[r²SCAN+U] BaV4O10·4H2O (P-1): shear modulus = 31 GPa, Young's modulus = 80 GPa
[r²SCAN+DMFT at 600 K with a fixed double counting, paramagnetic] Cr5Co3P4 (Pm), double counting: fixed, bands: r2scan, kelvin: 600: paramagnet's gap by DMFT = 0.0 eV, lasting local moment by DMFT = 1.96 μB, instantaneous local moment by DMFT = 2.69 μB
[r²SCAN] Ga1 Si3 (R3̄m, no. 166): energy of formation = 0.13 eV/atom
[HSE06] Ba1 Na1 O6 Os1 Re1 (F4̄3m, no. 216): theoretical least direct gap = 1.24 eV, density = 8.62 g/cm³, energy above competing phases = 159 meV/atom